Compound; Symmetry; Functional; Result; experiment
BaRe2O8; I-4m2; DFT (r2SCAN); "crystal density 4.63 g cm⁻³; ΔE vs. competing phases 60 meV per atom; cohesive energy 5.77 eV per atom"; BaRe2O8 (phase not stated): density 5.91 g/cm³
Na5AgSb2S6; Pm; a calculation of effective masses (r2SCAN on HSE06's structure, without spin-orbit coupling); "smallest principal value of the conduction-band effective mass tensor 0.53 mₑ; effective electron mass mn* in the direction of largest mass 0.85 mₑ; electron DOS mass 0.63 mₑ; splitting between the lowest and next conduction bands at the conduction band minimum 0.63 eV; smallest splitting between the lowest and next conduction bands near the conduction band minimum 0.48 eV; energy of the lowest opposite-spin conduction state above the conduction band minimum 0.00 eV"; -